Calculated properties

[RPBE] La4AsN3 (Pm-3m) (remark: doubtful: the cell and its end members may not have kept one structure): enthalpy of mixing ΔH_mix from the Fm3̄m end members LaN and LaAs = 321.0 meV per atom